We ran CCSD(T) with measured sublimation enthalpies on Mo(C6H6)2(g) + 9 CH3OH(g) → Mo(s) + 9 CO(g) + 12 CH4(g) and found that its heat of reaction at 298 K (ΔH) is -4.37 eV. When the reaction Ru(C2H5)Cp(CO)2(g) + 2 CH3CH2OH(g) → Ru(s) + 2 CH3CHO(g) + 7/2 C2H4(g) + 2 CO(g) is calculated with ωB97M(2) with measured sublimation enthalpies (remark: the same calculation in ωB97M-V missed its lab check), the heat of reaction at 298 K (ΔH) is 3.78 eV.